First-principles data

[DFT (PBEsol)] Nb4BC7 in No. 187 (remark: doubtful: the cell and its end members may not have kept one structure): excess enthalpy over a mechanical mixture of P63/mmc NbB2 and P63/mmc NbC2 = -64.48 meV atom⁻¹